DFT results

[transition-state theory on HSE06-D3(BJ)//r2SCAN+rVV10] amorphous HfO₂ film surface with an areal OH density of 6.7/nm², reaction C2H3O2* + H2O → AcOH + OH* at a full inhibitor layer of acetic acid (bound by AcOH + OH* → C2H3O2* + H2O; 6.7 per nm²), 1.19 nm² cell, gas at 10 Pa (remark: r2SCAN+rVV10 missed its lab check on layers' densities and losses; one patch of a glass that a learned potential made; with estimated vibrations): activation energy from the local Arrhenius slope for gaseous product desorption at 250 °C = 0.59 eV, 250 °C desorption rate constant of the gaseous product, as log10(k/s⁻¹) = 11.3
[transition-state theory on HSE06-D3(BJ)//r2SCAN+rVV10] amorphous SiO₂ film surface with an areal OH density of 4.1/nm², reaction O-H* + Ru(EtCp)2 → O-Ru(EtCp)* + EtCpH (Ru(EtCp)2 = bis(ethylcyclopentadienyl)ruthenium) at a full inhibitor layer of (dimethylamino)dimethyl(3,3,3-trifluoropropyl)silane (bound by SiMe2(C2H4CF3)(NMe2) + H* → SiC5H10F3* + C2H7N; 2.1 per nm²), less one molecule per cell,, 1.45 nm² cell, gas at 10 Pa (remark: not checked against measurements; one patch of a glass that a learned potential made; the slab has a lower form; with estimated vibrations): activation energy from the local Arrhenius slope for gaseous product desorption at 250 °C = 1.12 eV, 250 °C desorption rate constant of the gaseous product, as log10(k/s⁻¹) = 9.7